We ran HISS on a near-interface C dangling-bond defect (three Si neighbors) in the polar-face SiO2/4H-SiC stack after substitution of Al for the undercoordinated atom (in the 4H-SiC, 0.9 Å away from interface 2 with SiO2, C face (000-1)) (remark: one site in one model; a metastable level in HSE06; includes a wider rearrangement of the stack; its depth differs with its charge; the same calculation in HSE06 missed its lab check) and found that its transition level above valence band of 4H-SiC (+4/+3) is 1.01 eV and its transition level above valence band of 4H-SiC (+3/+2) is 0.89 eV.

We ran HSE06 on a Si vacancy near the interface of Al2O3 on 4H-SiC(0001) (3.3 Å into the 4H-SiC from interface 1, the Si face, (0001), of 4H-SiC against Al2O3, at a site bonded to 4 C) (remark: one site in one model; a metastable level; the defect moves or rebonds away from this site; this method missed its lab check) and found that its transition level above valence band of 4H-SiC (+1/0) is 2.11 eV, its transition level below conduction band of 4H-SiC (+1/0) is 1.02 eV, its transition level above valence band of amorphous Al2O3 (+1/0) is 3.66 eV, its transition level below conduction band of amorphous Al2O3 (+1/0) is 1.78 eV, its transition level above valence band of 4H-SiC (0/-1) is 2.10 eV and its transition level below conduction band of 4H-SiC (0/-1) is 1.03 eV.